Computed values

[ωB97X-D3(BJ)] gas-phase formation of SiCl2I2 and H2 from SiHCl2I and HI by protonolysis: Si-I distance (new bond in the first product) = 2.39 Å, Si-I Mayer bond order (new bond in the first product) = 1.23, Hirshfeld charge on the Si in the first product = 0.24 e, H-H distance (new bond in the second product) = 0.76 Å, H-H Mayer bond order (new bond in the second product) = 1.00
[ωB97X-V] the transition state of the gas-phase ligand exchange MoI4 + SiH2Cl2 → MoHI3 + SiHCl2I, triplet path: Si-I distance (forming bond) = 2.76 Å, Si-I Mayer bond order (forming bond) = 0.65
[ωB97X-D3(BJ)] product complex (PC) for the ligand exchange SiH2I2(g) + Al(C2H5)3(g) → SiH2ICH2CH3(g) + Al(C2H5)2I(g), singlet: Si-I distance (bond that the reaction breaks) = 3.91 Å, Si-I Mayer bond order (bond that the reaction breaks) = 0.03, Al-C distance (bond that the reaction breaks) = 4.12 Å, Al-C Mayer bond order (bond that the reaction breaks) = 0.00, Si-C distance (bond that the reaction forms) = 1.86 Å, Si-C Mayer bond order (bond that the reaction forms) = 1.10
[ωB97X-D3(BJ)] reactant adduct in the vapor-phase ligand-exchange step TiH3I + SiH4 → TiH4 + SiH3I, singlet: Si-I distance (bond that the reaction forms) = 4.45 Å, Si-I Mayer bond order (bond that the reaction forms) = 0.00
[ωB97X-D3(BJ)] reactant adduct in the vapor-phase ligand-exchange step MoI4 + SiH(CH3)3 → MoHI3 + SiI(CH3)3, triplet: Si-I distance (bond that the reaction forms) = 3.90 Å, Si-I Mayer bond order (bond that the reaction forms) = 0.04
[ωB97X-D3(BJ)] transition state for the insertion reaction SiH2I2 + SiF2 → SiH2ISiF2I in the gas phase, singlet path: Si-I distance (breaking bond) = 2.60 Å, Si-I Mayer bond order (breaking bond) = 0.80, Si-Si distance (forming bond) = 2.53 Å, Si-Si Mayer bond order (forming bond) = 0.64, Si-I distance (forming bond) = 2.73 Å, Si-I Mayer bond order (forming bond) = 0.60